amorphous Ga-Zn-O with Ga:Zn = 1:5, O atom (bonded to 4 Zn at 1.93 to 2.00 Å), defect-free, quenched sample 5 by HSE06 on r2SCAN geometries (remark: such values missed their lab check; a learned potential made the glass) => ¹⁷O C_Q -1.87 MHz
clean (110) face of GaAs, reaction GaCl(g) → GaCl* (adsorption of a growth species), 1.35 nm² cell by ωB97M-V//r2SCAN+rVV10 (remark: not checked against measurements) => energy of the adsorbed system relative to the separated surface and adsorbate -0.77 eV
SiHCl$_3$* → SiHCl$_2$* + Cl* on F-precovered, Si-terminated NbSi$_2$(10$\bar{1}$2) (16.3 F/nm²), 1.53 nm² cell by harmonic transition-state theory on RPBE//rev-vdW-DF2 (remark: the surface itself rearranges; the layer has a lower arrangement that the search missed; the barrier may be too high, as the path starts above the reactants' lowest state; the layer rearranges into a higher form than its reference, and a lower one may exist; may include a further rebuilding of the surface; the reactant is unbound in this method, so this means little) => decadic logarithm of the forward rate coefficient in s⁻¹ at 200 °C -48.1, decadic logarithm of the forward rate coefficient in s⁻¹ at 300 °C -37.7, decadic logarithm of the forward rate coefficient in s⁻¹ at 400 °C -30.4
Ni$_2$Si in #62, germanium at an interstitial site (Ge$_\text{i}$) by optB86b-vdW on r2SCAN geometries (remark: not checked against measurements; it pushes an atom of Si off its site) => Ge defect formation energy (reference: elemental bulk Ge) 4.02 eV
clean InN(0001)-2×2 with In adatoms, reaction Ga(C2H5)3(g) → Ga(C2H5)2* + C2H5* (dissociative adsorption; Ga(C2H5)2 goes to the In adatom and C2H5 to the In rest atom) at an adatom and the nearest rest atom (bare In and bare In), 1.30 nm² cell by r2SCAN+rVV10 => d(Ga–In) at the TS (bond formed) 2.81 Å, d(C–In) at the TS (bond formed) 2.39 Å, R(Ga-C) in the transition-state geometry, bond broken 2.26 Å, ν$_i$(TS), lower bound 389 cm^-1
bilayer of GaSe-type Ga2SSe (S-Ga-Ga-Se from the bottom) on GaS in AbbA CaaC stacking, sites lettered from the bottom, anions in capitals, strained to a common lattice by HSE06-D3(BJ) on r2SCAN+rVV10 geometries (remark: not checked against measurements) => electrostatic potential difference (vacuum above minus vacuum below) 216.4 mV
monoclinic HfO$_2$, pair made of a carbon substitutional on oxygen and a lutetium substitutional on hafnium (C$_\text{O}$–Lu$_\text{Hf}$), charge 0, spin 1/2, on the O site with 3 Hf at a mean 2.08 Å, about C1 symmetry, nucleus: O with 3 Hf at 2.04 to 2.13 Å, 2.72 Å from the atom with the most spin by PBEsol on HSE06 geometries => ¹⁷O Fermi contact term -7.33 MHz, uniaxial hyperfine constant b of the oxygen-17 nucleus (A∥ = a + 2b) -4.57 MHz, integrated spin magnetization in the atom's Voronoi volume 0.037 electrons
monoclinic P21/c phase of ZrO$_2$ with 3.12 cat.% Sr, a compensating O-vacancy site fraction of 1.56% and an uncompensated one of 3.12%, stress-free, one quasi-random Zr31SrO61 cell by r²SCAN (remark: not checked against measurements) => total energy difference with respect to the polar Pca2_1 polymorph -28.8 meV per formula unit
Cu$_3$Sn in #59, D0a structure, axes b < c < a, in shear on (010) along [001], other stresses relaxed by r²SCAN => effective elastic constant of the slowest sound wave at shear strain γ = 10.5% 17.0 GPa
the aqueous cleavage of the Si-H bond of SiH2(SiH3)-H (a cluster model of silicon) by water (helped by H3PO4), 3 further explicit waters, etchant at 1 mol/L, direct path with no adduct by LC-ωPBE-D3(BJ)/SMD//B3LYP-D4 (remark: this method missed its lab check; the change with temperature is unreliable) => decadic logarithm of the Eyring–Polanyi rate per bond in s⁻¹ at 80 °C with etchant at 1 mol dm⁻³ -8.2, decadic logarithm of the Eyring–Polanyi rate per bond in s⁻¹ at 160 °C with etchant at 1 mol dm⁻³ -6.0
the reaction C2H5* → CH3CH* + H* on Al/Cu-terminated θ-CuAl2(101) by RPBE//rev-vdW-DF2 => E$_{TS}$ − E$_{IS}$, with the adsorbed reactant as initial state 1.42 eV
calcium- and hafnium-codoped wurtzite AlN, with 16.7% and 16.7% of cation sites occupied, respectively, (0001) film at 0% biaxial strain, one quasi-random Al32Ca8Hf8N48 cell, uniform polarization reversal through the layered hexagonal structure by HSE06 on r2SCAN+rVV10 geometries (remark: not checked against measurements) => activation barrier for ferroelectric switching 316.1 meV per formula unit